Simulation summary

With B2GP-PLYP-D3(BJ)//ωB97X-D3(BJ), we obtain for gaseous Ru(CO)4(PH3) (name: tetracarbonyl(phosphine)ruthenium) (remark: not checked against measurements) an electron affinity (adiabatic, anion in loosely held pieces) of 0.73 eV and a vertical detachment energy of the anion (weakly bound fragments) of 2.51 eV.